DFT results

FeMoO3(AsO4) [R3, rhombohedral] was studied in r2SCAN, where its largest atom-resolved magnetic moment equals 3.89 Bohr magnetons, its magnetization equals 0.00 T and its energetic preference for ferromagnetism over the lowest-lying alternative ordering equals -13 meV per magnetic atom.

Within r2SCAN, LiZrSn [P63/mmc, hexagonal] (NM calculation) is found to have a formation energy from the elements of -0.5 eV atom⁻¹.

Within r2SCAN+rVV10 fit to orders, Monte Carlo, CrWF6 [R-3] is found to have a Curie temperature from energy mapping of 112 K.

Within HSE06, BaMgBiF [P4/nmm, tetragonal] is found to have a formation energy from the elements of -2.0 eV atom⁻¹.